Calculated properties

Within PBEsol, ordered MoAs0.5P0.5 (#31) is found to have an elastic Debye temperature of 484.8 K. Within r2SCAN+rVV10, Mg3VRh4 (#123) is found to have a density of states within about 0.2 eV of the Fermi level of 0.294 states/eV per atom. Within HSE06, ScPdCuGe2 (#119) (-3.6% biaxial strain in the (001) plane) is found to have a lowest optical phonon at the zone centre (negative if imaginary) of 88.79 cm⁻¹. Within LDA, Ca2Au2SeTeF2 (#99) (remark: doubtful) is found to have a hole mass (harmonic mean over directions) of 0.873 m_e. K3Ta2BiO9 (P-3m1) (+2.25% biaxial strain in the (0001) plane, other dimensions held) was studied in PBEsol (remark: doubtful: two programs disagree under PBEsol), where its energy relative to the unstrained cell equals 15.50 meV/atom. Ga3PNSb (Cm) was studied in SevenNet-0 (machine-learned potential) (remark: doubtful: the cell and its end members may not have kept one structure), where its energy of mixing from Ga3P2Sb and Ga3N2Sb in the Cm structure equals 111.3 meV/atom. Within PBEsol, BaSrCaFeO5 (#44) (remark: doubtful: the k-mesh, or the interpolation on it, may be too coarse) is found to have a net moment of 0.31 μB/atom. SrNiTeO6 (#149) was studied in r2SCAN+rVV10, where its volume equals 13.0 Å³/atom. Within HSE06, VSnO4 (#109) is found to have a volume of 10.8 Å³/atom. Within LDA, SrPb2O2Cl2 (#12) (remark: doubtful) is found to have a hole mass (harmonic mean over directions) of 2.466 m_e. Within r²SCAN, Sc2PdAl6 (#164) is found to have a volume of 17.6 Å³/atom. Within BLYP, V2Al (#63) (at 9 GPa) is found to have a density of states within about 0.2 eV of the Fermi level of 0.903 states/eV per atom. AlBNP (P3m1) (at 5 GPa) was studied in M06-2X, where its theoretical band gap equals 4.23 eV. Within HSE06, InGa3AlN5 (#160) (+1.6% biaxial strain in the (0001) plane) is found to have a theoretical smallest direct gap of 1.959 eV, an energy relative to the unstrained cell of 7.630 meV/atom and a mean in-plane stress, positive in tension of 6.230 GPa. Zn3CdSb4P4 (#1) was studied in r²SCAN, where its volume equals 24.0 Å³/atom. Sc3ZnC (Pm-3m) was studied in r²SCAN (remark: doubtful: the average over energy may be far from the value at the Fermi level itself, and can even change the other way), where its density of states within about 0.2 eV of the Fermi level equals 1.188 states/eV per atom.